Within rSCAN, Sn2ZrSiO8 (space group #35) is found to have a computed direct gap E_g,dir of 2.674 eV.
Within HSE06, AlReGe (space group #129) (lattice parameters set to ReAlSi values) is found to have a computed direct gap E_g,dir of 1.500 eV.